First-principles data

* clean W(110), surface W atom (bonded to 10 W, and to O of the adsorbate; 0.1 Å above the adsorbate-free surface's top heavy atom; one of 2 alike) beside intact adsorbed tricarbonyl(2,3-dimethylbutadiene)ruthenium, coverage 0.88 × 10¹⁴ cm⁻²: r2SCAN ΔSCF on r2SCAN+rVV10 geometries (remark: its lab check passed, but had no case like this; at best metastable, as a reacted form is lower) binding energy of the W 4f7/2 photoemission line (zero at the Fermi level, calibrated using one measured line) 31.35 eV, W 4f7/2 BE shift from the substrate signal -0.04 eV, W 4f7/2 CLS in the initial-state approximation, relative to the substrate peak 0.14 eV, final-state (screening) contribution to the W 4f7/2 binding energy shift from the substrate line -0.18 eV